Simulation summary

Crystal; Space group; Functional; Result
Fe2Sc7Te2; Imm2; r2SCAN; "second-order elastic constant C11 113 GPa; second-order elastic constant C12 46.5 GPa; second-order elastic constant C13 45.9 GPa; second-order elastic constant C22 127 GPa; second-order elastic constant C23 47.1 GPa; second-order elastic constant C33 110 GPa"
GaLa6Zn5; Cmmm; r2SCAN; "second-order elastic constant C11 92.6 GPa; second-order elastic constant C12 18.6 GPa; second-order elastic constant C13 38.0 GPa; second-order elastic constant C22 92.3 GPa; second-order elastic constant C23 37.4 GPa; second-order elastic constant C33 73.6 GPa"
Pt3Tl2; P63/mmc; r2SCAN; "second-order elastic constant C11 238 GPa; second-order elastic constant C12 117 GPa; second-order elastic constant C13 71.4 GPa; second-order elastic constant C33 185 GPa; second-order elastic constant C44 32.4 GPa"
NO2SrW; P1; r2SCAN; "second-order elastic constant C24 -20.8 GPa; second-order elastic constant C25 -0.8 GPa; second-order elastic constant C26 0.9 GPa; second-order elastic constant C34 8.7 GPa; second-order elastic constant C35 0.6 GPa; second-order elastic constant C36 -1.4 GPa"
CaCuSi2; P21/m; r2SCAN; "second-order elastic constant C11 127 GPa; second-order elastic constant C12 44.1 GPa; second-order elastic constant C13 40.5 GPa; second-order elastic constant C22 189 GPa; second-order elastic constant C23 59.8 GPa; second-order elastic constant C33 180 GPa"
Au3Zn; I4/mmm; r2SCAN; "second-order elastic constant C11 167 GPa; second-order elastic constant C12 134 GPa; second-order elastic constant C13 134 GPa; second-order elastic constant C33 180 GPa; second-order elastic constant C44 44.1 GPa; second-order elastic constant C66 30.8 GPa"
Ti6In2O; C2/m; r2SCAN; "second-order elastic constant C44 46.7 GPa; second-order elastic constant C55 77.3 GPa; second-order elastic constant C66 51.2 GPa; second-order elastic constant C15 10.0 GPa; second-order elastic constant C25 -14.4 GPa; second-order elastic constant C35 -4.3 GPa"
GeSi2S6; C2/c; r2SCAN; second-order elastic constant C46 6.2 GPa
IrLa2Mg4Pt; Amm2; r2SCAN; "second-order elastic constant C44 21.7 GPa; second-order elastic constant C55 34.2 GPa; second-order elastic constant C66 53.2 GPa"
Ga2O5P; P-1; r2SCAN; "second-order elastic constant C44 58.3 GPa; second-order elastic constant C55 87.6 GPa; second-order elastic constant C66 65.0 GPa; second-order elastic constant C14 5.1 GPa; second-order elastic constant C15 -9.9 GPa; second-order elastic constant C16 21.8 GPa"
CTAS (Al3Ca3O14Si2Ta); -; r2SCAN; "second-order elastic constant C11 165 GPa; second-order elastic constant C12 74.6 GPa; second-order elastic constant C13 80.3 GPa; second-order elastic constant C33 241 GPa; second-order elastic constant C44 51.3 GPa; second-order elastic constant C14 -1.0 GPa"
Ga2P4Sr3; C2/c; r2SCAN; "second-order elastic constant C11 97.7 GPa; second-order elastic constant C12 25.5 GPa; second-order elastic constant C13 36.0 GPa; second-order elastic constant C22 125 GPa; second-order elastic constant C23 29.3 GPa; second-order elastic constant C33 85.1 GPa"
B3Mo3Ni; Cmcm; r2SCAN; "second-order elastic constant C44 199 GPa; second-order elastic constant C55 226 GPa; second-order elastic constant C66 232 GPa"
Ti3GeCN; P-3m1; r2SCAN; "second-order elastic constant C11 357 GPa; second-order elastic constant C12 92.7 GPa; second-order elastic constant C13 131 GPa; second-order elastic constant C33 355 GPa; second-order elastic constant C44 143 GPa; second-order elastic constant C14 3.7 GPa"
Ga8Rh3Y3; Immm; r2SCAN; "second-order elastic constant C11 185 GPa; second-order elastic constant C12 72.4 GPa; second-order elastic constant C13 67.2 GPa; second-order elastic constant C22 157 GPa; second-order elastic constant C23 73.4 GPa; second-order elastic constant C33 177 GPa"
Ag2AsSnTe4; P2/m; r²SCAN+rVV10; "second-order elastic constant C11 99.9 GPa; second-order elastic constant C12 38.2 GPa; second-order elastic constant C13 49.5 GPa; second-order elastic constant C22 101 GPa; second-order elastic constant C23 48.1 GPa; second-order elastic constant C33 84.7 GPa"
Nd2O12W3; C2/c; r2SCAN; second-order elastic constant C46 -4.2 GPa
Al3Ba2Pd2; C2/m; r2SCAN; "second-order elastic constant C44 48.1 GPa; second-order elastic constant C55 24.9 GPa; second-order elastic constant C66 14.5 GPa; second-order elastic constant C15 -13.0 GPa; second-order elastic constant C25 0.4 GPa; second-order elastic constant C35 19.5 GPa"
C22H24N6O12Zn2; P-1; r²SCAN+rVV10; "second-order elastic constant C44 21.2 GPa; second-order elastic constant C55 7.9 GPa; second-order elastic constant C66 15.8 GPa; second-order elastic constant C14 -0.8 GPa; second-order elastic constant C15 -0.3 GPa; second-order elastic constant C16 -3.3 GPa"
Al3Hf2Pt; P63/mmc; r2SCAN; "second-order elastic constant C11 275 GPa; second-order elastic constant C12 84.7 GPa; second-order elastic constant C13 91.5 GPa; second-order elastic constant C33 301 GPa; second-order elastic constant C44 105 GPa"
Mg4O5V; I4/m; r²SCAN+U; "second-order elastic constant C11 338 GPa; second-order elastic constant C12 86.9 GPa; second-order elastic constant C13 87.2 GPa; second-order elastic constant C33 337 GPa; second-order elastic constant C44 132 GPa; second-order elastic constant C66 129 GPa"
C4H10ClNO; P-1; r²SCAN+rVV10; "second-order elastic constant C45 0.7 GPa; second-order elastic constant C46 -1.2 GPa; second-order elastic constant C56 -2.9 GPa"
FeGe2Sc2; Pbam; r2SCAN; "second-order elastic constant C44 97.2 GPa; second-order elastic constant C55 75.3 GPa; second-order elastic constant C66 80.3 GPa"
GeScTe3; P21/m; r²SCAN+rVV10; "second-order elastic constant C11 68.2 GPa; second-order elastic constant C12 15.9 GPa; second-order elastic constant C13 21.1 GPa; second-order elastic constant C22 72.0 GPa; second-order elastic constant C23 18.9 GPa; second-order elastic constant C33 35.8 GPa"